Calculated properties

[DFT-LDA] Al5RuW2 (space group P4/mmm): volume = 14.4 Å3/atom
[DFT (PBEsol)] Sn2ZnCdO6 (space group R3): volume = 12.1 Å3/atom
[DFT (PBEsol)] VSi5C6 (space group P-4m2): volume = 10.6 Å3/atom
[r2SCAN+D3(BJ)] ordered InSe0.75S0.25 (space group Cm): volume = 28.8 Å3/atom